Calculated properties

Ga7P4As3 (Cm), As-site S (site 2 of 3), substituted fraction x = 1/9 by r²SCAN -> unit cell dimension a 6.801 Å, length of lattice vector b 3.934 Å, lattice constant c 22.47 Å, mean distance between the dopant and its 4 nearest neighbours 2.448 Å, ΔV/V (per-atom volumes) 0.399 %
Al3BP3As (Pmm2), As-site Sb, substituted fraction x = 1/4 by r²SCAN -> unit cell dimension a 3.731 Å, length of lattice vector b 7.570 Å, lattice constant c 5.364 Å, mean distance between the dopant and its 4 nearest neighbours 2.550 Å, ΔV/V (per-atom volumes) 1.640 %
Zr2InN MAX phase, N-site F, substituted fraction x = 1/8 by r²SCAN -> unit cell dimension a 3.290 Å, lattice constant c 15.03 Å, mean distance between the dopant and its 6 nearest neighbours 2.432 Å, ΔV/V (per-atom volumes) 0.759 %
ZrTiPd (P4/nmm), Hf substituting for Zr, 1 in 8 by r²SCAN -> unit cell dimension a 3.192 Å, lattice constant c 10.57 Å, mean distance between the dopant and its 13 nearest neighbours 3.083 Å, ΔV/V (per-atom volumes) -0.305 %